DFT results

[r2SCAN-L] orthorhombic SnSrLi2Te2Se2 (Fmm2): electron effective mass m* = 0.42 m0
[HSE06+D3(BJ)] monoclinic NbTaCS2 (C2/m): V/N = 15 A^3/atom
[PET-OMat-S (machine-learned potential)] V4N (Cmmm): compression modulus = 207 GPa
[r2SCAN] tetragonal Zn4SeS2Te (I-4), (100)-plane biaxial strain: -2% (remark: without LO-TO splitting): maximum zone-center phonon frequency (no LO-TO splitting) = 313 cm^-1
[r2SCAN] rhombohedral ZnHgCd2Te4 (R3m): electron effective mass m* = 0.06 m0
[LDA] rhombohedral Ga2In3N4As (R3m), +2.25% [0001] uniaxial strain, lateral dimensions fixed: N(E) within ~0.2 eV of EF = 0.040 states/eV per atom
[HSE06] tetragonal CuLaCa2 (P4mm): lowest ω_opt(Γ) (< 0 if imaginary) = 71.13 cm^-1
[r2SCAN] rhombohedral AlGa5InP7 (R3m): theoretical density = 3.986 g/cc, average distance from each atom to its closest neighbor = 2.370 Å, cell length a = 3.900 Å, cell length c = 67.09 Å, ⟨dNN⟩ (P site, 4-fold coordination) = 2.392 Å
[HSE06] MoAgGa2 (P4/mmm): N(E) within ~0.2 eV of EF = 0.378 states/eV per atom, VRH shear modulus G = 64.42 GPa, Hill-averaged Young's modulus = 169.1 GPa, elastic tensor component C11 = 217.3 GPa, elastic tensor component C12 = 114.3 GPa, elastic tensor component C13 = 120.4 GPa
[PET-OMat-S (machine-learned potential)] monoclinic TaLuSe4 (P2/c) (remark: without LO-TO splitting): maximum zone-center phonon frequency (no LO-TO splitting) = 257 cm^-1
[MACE-MPA-0 (machine-learned potential)] Lu2ScInO (P4/mmm): lowest ω_opt(Γ) (< 0 if imaginary) = 71.86 cm^-1
[AM05] orthorhombic AlGa2NP2 (Imm2): electron effective mass m* = 0.11 m0